Formula	Symmetry	Method	Remark	net magnetization [μB/atom]
Y7Ge	Pnma	r2SCAN meta-GGA	-	0.5
B1 F4 Hg3 I2 O2	P2<sub>1</sub>/c, #14	r²SCAN+rVV10	-	0.0
Co3 Zn4	R-3m, #166	r2SCAN meta-GGA	the magnetic order is undecided	0.7
Co1 Li3 Pt4	I4/mmm, #139	r2SCAN meta-GGA	-	0.0
Bi4 Ca1 Cs2 Mg1 Mn2	P4<sub>2</sub>/mcm, #132	r2SCAN meta-GGA	-	0.8
Ag2 O5 Si1 Zn2	P2<sub>1</sub>, #4	r2SCAN meta-GGA	-	0.0
Al1 As3 Cd1 Ge1	P222<sub>1</sub>, #17	r²SCAN+rVV10	-	0.0
diamond-cubic Ge	-	r2SCAN meta-GGA	-	0.0
F2 Ru1 S1	C2/m, #12	r²SCAN+rVV10	-	0.0
O5 Sr3 Zr1	P1, #1	r2SCAN meta-GGA	-	0.0
Hf2 Mn3 Si1	R-3m, #166	r2SCAN meta-GGA	-	0.3
In1 O5 Ru1 Sr1	Fddd, #70	r2SCAN meta-GGA	-	0.0